First-principles data

Formula  Symmetry  Method  Result
monoclinic LaNiTeO6  C2, No. 5  r²SCAN+U and HSE06  electronic permittivity 4.24; ionic permittivity 11.0; refractive index 2.06; birefringence 0.262; reflectance below the gap 0.120; electronic polarisability 14.7 Å³ per formula unit
tetragonal BiCrTiO6  P4_2nm, No. 102  HSE06 hybrid DFT  electronic permittivity 5.86; refractive index 2.42; birefringence 0.237; reflectance below the gap 0.172; electronic polarisability 15.1 Å³ per formula unit